Calculated properties

orthorhombic intermetallic Sr2Pd4Sn3 (space group Cmce) was studied in r2SCAN meta-GGA, where its plasma frequency ωp equals 3.71 eV, its Fermi velocity vF (rms) equals 5.05 ×10⁵ m/s, its ρλ equals 19.6 ×10⁻¹⁶ Ω m², its plasma frequency along the direction where it is lowest equals 3.62 eV, its maximum plasma frequency equals 3.82 eV and its resistivity–mean free path product along the best axis equals 18.3 ×10⁻¹⁶ Ω m².

orthorhombic Y7In3C2 (yttrium indium carbide) (space group Cmmm) was studied in r2SCAN meta-GGA, where its plasma frequency ωp equals 1.55 eV, its Fermi velocity vF (rms) equals 1.92 ×10⁵ m/s, its ρλ equals 43.8 ×10⁻¹⁶ Ω m², its plasma frequency along the direction where it is lowest equals 1.42 eV, its maximum plasma frequency equals 1.69 eV and its resistivity–mean free path product along the best axis equals 39.2 ×10⁻¹⁶ Ω m².

Within r2SCAN meta-GGA, LiLaMg2Ge2 (space group P-3m1) is found to have a plasma frequency ωp of 1.13 eV, a Fermi velocity vF (rms) of 4.12 ×10⁵ m/s, a ρλ of 164 ×10⁻¹⁶ Ω m², a plasma frequency along the direction where it is lowest of 1.00 eV, a maximum plasma frequency of 1.36 eV and a resistivity–mean free path product along the best axis of 120 ×10⁻¹⁶ Ω m².

Within r2SCAN meta-GGA, orthorhombic intermetallic ScFeAl (space group Amm2) is found to have a plasma frequency ωp of 2.37 eV, a Fermi velocity vF (rms) of 3.06 ×10⁵ m/s, a ρλ of 29.3 ×10⁻¹⁶ Ω m², a plasma frequency along the direction where it is lowest of 2.08 eV, a maximum plasma frequency of 2.58 eV and a resistivity–mean free path product along the best axis of 24.4 ×10⁻¹⁶ Ω m².

orthorhombic CrCoAs2 (chromium cobalt arsenide) (space group Pmn21) was studied in r2SCAN meta-GGA, where its plasma frequency ωp equals 3.50 eV, its Fermi velocity vF (rms) equals 4.30 ×10⁵ m/s, its ρλ equals 18.3 ×10⁻¹⁶ Ω m², its plasma frequency along the direction where it is lowest equals 3.02 eV, its maximum plasma frequency equals 4.28 eV and its resistivity–mean free path product along the best axis equals 11.9 ×10⁻¹⁶ Ω m².

Within r2SCAN meta-GGA, orthorhombic intermetallic La2Zn2Sn (space group Cmmm) is found to have a plasma frequency ωp of 3.54 eV, a Fermi velocity vF (rms) of 4.20 ×10⁵ m/s, a ρλ of 17.6 ×10⁻¹⁶ Ω m², a plasma frequency along the direction where it is lowest of 3.40 eV, a maximum plasma frequency of 3.70 eV and a resistivity–mean free path product along the best axis of 14.9 ×10⁻¹⁶ Ω m².

Within r²SCAN+U, orthorhombic Bi2MnRuO8 (bismuth manganese ruthenium oxide) (space group Cmmm) is found to have a plasma frequency ωp of 1.47 eV, a Fermi velocity vF (rms) of 2.56 ×10⁵ m/s, a ρλ of 67.1 ×10⁻¹⁶ Ω m², a plasma frequency along the direction where it is lowest of 1.12 eV, a maximum plasma frequency of 1.79 eV and a resistivity–mean free path product along the best axis of 47.3 ×10⁻¹⁶ Ω m².

Within r²SCAN+rVV10, tetragonal Ni5SnS2 (nickel tin sulfide) (space group I4/mmm) is found to have a plasma frequency ωp of 3.09 eV, a Fermi velocity vF (rms) of 3.77 ×10⁵ m/s, a ρλ of 20.1 ×10⁻¹⁶ Ω m², a plasma frequency along the direction where it is lowest of 0.73 eV, a maximum plasma frequency of 3.75 eV and a resistivity–mean free path product along the best axis of 13.7 ×10⁻¹⁶ Ω m².

monoclinic intermetallic AgAuZn (space group Cm) was studied in r2SCAN meta-GGA, where its plasma frequency ωp equals 8.47 eV, its Fermi velocity vF (rms) equals 12.8 ×10⁵ m/s, its ρλ equals 9.00 ×10⁻¹⁶ Ω m², its plasma frequency along the direction where it is lowest equals 8.01 eV, its maximum plasma frequency equals 8.82 eV and its resistivity–mean free path product along the best axis equals 8.34 ×10⁻¹⁶ Ω m².

Within r2SCAN meta-GGA, monoclinic La3Pt7Si4 (lanthanum platinum silicide) (space group C2/m) is found to have a plasma frequency ωp of 2.73 eV, a Fermi velocity vF (rms) of 4.11 ×10⁵ m/s, a ρλ of 28.5 ×10⁻¹⁶ Ω m², a plasma frequency along the direction where it is lowest of 2.24 eV, a maximum plasma frequency of 3.30 eV and a resistivity–mean free path product along the best axis of 18.9 ×10⁻¹⁶ Ω m².

Within r2SCAN meta-GGA, tetragonal intermetallic Fe5Pt (space group P4/mmm) is found to have a plasma frequency ωp of 5.70 eV, a Fermi velocity vF (rms) of 5.43 ×10⁵ m/s, a ρλ of 11.3 ×10⁻¹⁶ Ω m², a plasma frequency along the direction where it is lowest of 5.50 eV, a maximum plasma frequency of 6.08 eV and a resistivity–mean free path product along the best axis of 10.6 ×10⁻¹⁶ Ω m².

Sc3Ir4Sn (space group R-3m) was studied in r2SCAN meta-GGA, where its plasma frequency ωp equals 3.46 eV, its Fermi velocity vF (rms) equals 4.54 ×10⁵ m/s, its ρλ equals 19.9 ×10⁻¹⁶ Ω m², its plasma frequency along the direction where it is lowest equals 3.40 eV, its maximum plasma frequency equals 3.57 eV and its resistivity–mean free path product along the best axis equals 18.1 ×10⁻¹⁶ Ω m².

Zr3Ni4Si2 (space group P-62m) was studied in r2SCAN meta-GGA, where its plasma frequency ωp equals 3.15 eV, its Fermi velocity vF (rms) equals 2.51 ×10⁵ m/s, its ρλ equals 13.2 ×10⁻¹⁶ Ω m², its plasma frequency along the direction where it is lowest equals 2.16 eV, its maximum plasma frequency equals 4.52 eV and its resistivity–mean free path product along the best axis equals 6.35 ×10⁻¹⁶ Ω m².

MoMnCo6 (space group Pmm2) was studied in r2SCAN meta-GGA, where its plasma frequency ωp equals 2.35 eV, its Fermi velocity vF (rms) equals 1.69 ×10⁵ m/s, its ρλ equals 16.8 ×10⁻¹⁶ Ω m², its plasma frequency along the direction where it is lowest equals 1.80 eV, its maximum plasma frequency equals 2.93 eV and its resistivity–mean free path product along the best axis equals 10.7 ×10⁻¹⁶ Ω m².

monoclinic Ag4FeF8 (silver iron fluoride) (space group C2/m) was studied in r²SCAN+U, where its plasma frequency ωp equals 0.96 eV, its Fermi velocity vF (rms) equals 1.79 ×10⁵ m/s, its ρλ equals 101 ×10⁻¹⁶ Ω m², its plasma frequency along the direction where it is lowest equals 0.84 eV, its maximum plasma frequency equals 1.03 eV and its resistivity–mean free path product along the best axis equals 87.3 ×10⁻¹⁶ Ω m².

monoclinic intermetallic Y2Zn6Al (space group C2/m) was studied in r2SCAN meta-GGA, where its plasma frequency ωp equals 4.83 eV, its Fermi velocity vF (rms) equals 6.11 ×10⁵ m/s, its ρλ equals 13.7 ×10⁻¹⁶ Ω m², its plasma frequency along the direction where it is lowest equals 4.40 eV, its maximum plasma frequency equals 5.13 eV and its resistivity–mean free path product along the best axis equals 12.5 ×10⁻¹⁶ Ω m².